Computed values

Within r2SCAN meta-GGA, Sr2Mn2OTe2F2 (I4/mmm) (-1% strain applied along the [110] axis) (remark: without LO-TO splitting) is found to have a highest optical phonon frequency at Γ of 362 cm⁻¹.